formula, symmetry, case, functional, remark, result, experiment
FeNiB2, P21/m, "neutral Fe vacancy, 32-atom cell, from the pure elements", DFT (PBE), doubtful: it includes the strain energy of another functional's geometry, E_f 1.78 eV, -
NiAl, C2/m, -, vdW-DF-C09, doubtful: it includes the strain energy of another functional's geometry, E_form -0.43 eV per atom, NiAl (Pm-3m): formation enthalpy -118 kJ/mol
Ag3PS4, Pmn21, "(100) surface, 3.8 Å film", PET-OMAD-S+D3(BJ) (machine-learned potential), -, surface energy σ 0.76 J/m2, -
Ta4C3, R3m, "neutral C vacancy (VC) (site 1 of 3), 28-atom supercell, C-rich conditions", MACE-MPA-0 (machine-learned potential), -, E_f 1.35 eV, -
(0 0 1)-oriented ZrTi4N5 surface, I4/m, 8.6 Å thick, DFT (PBEsol), -, avg. NN distance rNN 2.032 angstrom; distance between the top and bottom atomic planes of the slab 6.568 angstrom; shortest interatomic distance 1.963 angstrom, -
GeSi11, Cm, "Mg on the Si site (MgSi) (site 3 of 11), 1 of 33 replaced", DFT (PBEsol), -, a-axis length 14.42 angstrom; b lattice parameter 3.850 angstrom; c-axis length 9.253 angstrom; average of the 4 shortest interatomic distances from the doping site 2.556 angstrom; change in average atomic volume 1.440 %, -
TlGeI3, Cmcm, "neutral I vacancy (VI) (site 2 of 2), relative to the pure elements, supercell of 30 atoms", DFT (PBE), doubtful, E_f 2.14 eV, -
Ga2Al4PAs5, P3m1, -, GFN1-xTB (tight binding), -, C44 26.18 GPa, -